Calculated properties

Calculations on an O atom (bonded to 2 In and 1 Ga; 2.97 Å from the defect) at interstitial H (charge -1; as H on metal; nearest metals Ga at 1.6 Å, In at 2.1 Å, Ga at 2.9 Å, Ga at 3.3 Å and Ga at 3.7 Å) in amorphous mixed oxide of indium, gallium and zinc in the atomic proportions 2:1:1 with r²SCAN (remark: not checked against measurements; a learned potential made the glass; usually not the lowest form at this charge; includes a lasting rearrangement of the glass; without the cell's charged background, about 0.2 eV higher per unit of positive charge; with the core hole its sign may differ) yield an initial-state O 1s core-level binding energy shift relative to the O average in the defect-free film of -0.50 eV and an initial-state O 1s core-level binding energy shift relative to the same atom in the defect-free structure of -0.32 eV.

With r²SCAN, we obtain for an O atom (bonded to 1 In, 1 Ga and 1 Zn; 3.47 Å from the defect) at interstitial H (charge -1; as a hydroxyl; nearest metals Ga at 2.4 Å, Ga at 2.5 Å, Zn at 2.5 Å, Ga at 2.6 Å and In at 2.7 Å) in a-InGaZnO₄ (cooling rate 3 K/ps) (remark: not checked against measurements; a learned potential made the glass; metals trap two of the electrons, and in HSE06 such forms are almost never as stable as charge +1; includes a lasting rearrangement of the glass; without the cell's charged background, about 0.2 eV higher per unit of positive charge; with the core hole its sign may differ) an initial-state O 1s core-level binding energy shift relative to the O average in the defect-free film of -0.21 eV and an initial-state O 1s core-level binding energy shift relative to the same atom in the defect-free structure of 0.05 eV.

With r²SCAN, we obtain for an O atom (neighbours Ga at 1.81 Å (which has 4 O), Zn at 2.00 Å (5 O), In at 2.16 Å (5 O); 2.41 Å from the defect) at interstitial H (charge -1; as H on metal; nearest metals Zn at 1.6 Å, In at 2.1 Å, Ga at 2.7 Å, In at 2.8 Å and In at 3.3 Å) in amorphous mixed oxide of indium, gallium and zinc in the atomic proportions 2:2:1 (remark: not checked against measurements; a learned potential made the glass; usually not the lowest form at this charge; includes a lasting rearrangement of the glass; without the cell's charged background, about 0.2 eV higher per unit of positive charge; with the core hole its sign may differ) an initial-state O 1s core-level binding energy shift relative to the O average in the defect-free film of -0.59 eV and an initial-state O 1s core-level binding energy shift relative to the same atom in the defect-free structure of -0.84 eV.

With r²SCAN, we obtain for an O atom (bonded to 1 In and 3 Zn; 3.22 Å from the defect) at an O vacancy holding one H (charge +1; as H on metal; the missing O was bonded to 1 In, 1 Ga and 1 Zn; nearest metals Ga at 1.8 Å, In at 2.0 Å, Zn at 2.8 Å, In at 3.4 Å and Zn at 3.7 Å) in amorphous mixed oxide of indium, gallium and zinc in the atomic proportions 5:1:6 (remark: not checked against measurements; a learned potential made the glass; without the cell's charged background, about 0.2 eV higher per unit of positive charge; with the core hole its sign may differ) an initial-state O 1s core-level binding energy shift relative to the O average in the defect-free film of 0.47 eV and an initial-state O 1s core-level binding energy shift relative to the same atom in the defect-free structure of 0.13 eV.

Calculations on an O atom (bonded to 3 Ga; 2.80 Å from the defect) at an O vacancy holding one H (charge +1; as H on metal; the missing O was bonded to 3 Ga; nearest metals Ga at 1.7 Å, Ga at 1.8 Å, Ga at 2.4 Å, Ga at 3.0 Å and Ga at 3.1 Å) in amorphous Ga2O3 with r²SCAN (remark: not checked against measurements; a learned potential made the glass; includes a lasting rearrangement of the glass; without the cell's charged background, about 0.2 eV higher per unit of positive charge; with the core hole its sign may differ) yield an initial-state O 1s core-level binding energy shift relative to the O average in the defect-free film of 0.71 eV and an initial-state O 1s core-level binding energy shift relative to the same atom in the defect-free structure of 0.74 eV.

With r²SCAN, we obtain for an O atom (bonded to 2 In, 1 Ga and 1 Zn; 3.63 Å from the defect) at an O vacancy holding two H (charge +2; as one H on metal and a hydroxyl; the missing O was bonded to 2 In, 1 Ga and 1 Zn; nearest metals In at 2.1 Å, Zn at 2.2 Å, In at 2.2 Å, Ga at 2.4 Å and Ga at 3.7 Å) in amorphous mixed oxide of indium, gallium and zinc in the atomic proportions 10:1:1 (remark: not checked against measurements; a learned potential made the glass; without the cell's charged background, about 0.2 eV higher per unit of positive charge; with the core hole its sign may differ) an initial-state O 1s core-level binding energy shift relative to the O average in the defect-free film of 0.21 eV and an initial-state O 1s core-level binding energy shift relative to the same atom in the defect-free structure of 0.09 eV.

Calculations on an O atom (bonded to 4 Zn; 3.19 Å from the defect) at an O vacancy (charge 0; the missing O was bonded to 4 Zn; nearest metals Zn at 1.5 Å, Zn at 1.8 Å, Zn at 1.9 Å, Zn at 2.8 Å and Zn at 3.3 Å) in amorphous mixed oxide of indium, gallium and zinc in the atomic proportions 1:1:4 with r²SCAN (remark: not checked against measurements; a learned potential made the glass; with the core hole its sign may differ) yield an initial-state O 1s core-level binding energy shift relative to the O average in the defect-free film of -0.15 eV and an initial-state O 1s core-level binding energy shift relative to the same atom in the defect-free structure of -0.11 eV.

With r²SCAN, we obtain for an O atom (bonded to 1 In and 3 Zn; 2.65 Å from the defect) at interstitial H (charge -1; as H on metal; nearest metals In at 1.9 Å, In at 1.9 Å, Ga at 2.7 Å, Zn at 3.0 Å and Zn at 3.0 Å) in amorphous mixed oxide of indium, gallium and zinc in the atomic proportions 3:1:1 (remark: not checked against measurements; a learned potential made the glass; usually not the lowest form at this charge; includes a lasting rearrangement of the glass; without the cell's charged background, about 0.2 eV higher per unit of positive charge; with the core hole its sign may differ) an initial-state O 1s core-level binding energy shift relative to the O average in the defect-free film of -0.28 eV and an initial-state O 1s core-level binding energy shift relative to the same atom in the defect-free structure of -0.13 eV.

With r²SCAN, we obtain for an O atom (neighbours In at 2.16 Å (which has 6 O), In at 2.16 Å (6 O), In at 2.18 Å (5 O), In at 2.32 Å (6 O)) in amorphous InZnO_x (In/Zn = 1/3) (undefected host, quenched structure no. 1) (remark: not checked against measurements; a learned potential made the glass) an initial-state O 1s core-level binding energy shift relative to the O average in the defect-free film of -0.15 eV.

With r²SCAN, we obtain for an O atom (bonded to 1 Ga and 3 Zn; 3.76 Å from the defect) at interstitial H (charge +1; as a hydroxyl; nearest metals Ga at 2.4 Å, Zn at 2.6 Å, Zn at 2.7 Å, Zn at 2.8 Å and Ga at 3.2 Å) in amorphous mixed oxide of indium, gallium and zinc in the atomic proportions 1:3:6 (remark: not checked against measurements; a learned potential made the glass; without the cell's charged background, about 0.2 eV higher per unit of positive charge; with the core hole its sign may differ) an initial-state O 1s core-level binding energy shift relative to the O average in the defect-free film of 0.17 eV and an initial-state O 1s core-level binding energy shift relative to the same atom in the defect-free structure of 0.07 eV.

Calculations on an O atom (bonded to 4 In; 2.74 Å from the defect) at an O vacancy holding two H (charge 0; as two H on metals; the missing O was bonded to 4 In; nearest metals In at 1.8 Å, In at 2.4 Å, In at 2.5 Å, In at 3.1 Å and In at 3.7 Å) in amorphous In₂O₃ with r²SCAN (remark: not checked against measurements; a learned potential made the glass; with the core hole its sign may differ) yield an initial-state O 1s core-level binding energy shift relative to the O average in the defect-free film of -0.28 eV and an initial-state O 1s core-level binding energy shift relative to the same atom in the defect-free structure of -0.35 eV.

Calculations on an O atom (bonded to 2 In and 2 Zn; 3.34 Å from the defect) at interstitial H (charge -1; as H on metal; nearest metals Zn at 1.6 Å, Zn at 1.8 Å, In at 2.6 Å, In at 2.8 Å and Zn at 3.2 Å) in amorphous In-Zn oxide (In:Zn = 1:1) with r²SCAN (remark: not checked against measurements; a learned potential made the glass; usually not the lowest form at this charge; includes a lasting rearrangement of the glass; without the cell's charged background, about 0.2 eV higher per unit of positive charge; with the core hole its sign may differ) yield an initial-state O 1s core-level binding energy shift relative to the O average in the defect-free film of 0.00 eV and an initial-state O 1s core-level binding energy shift relative to the same atom in the defect-free structure of 0.07 eV.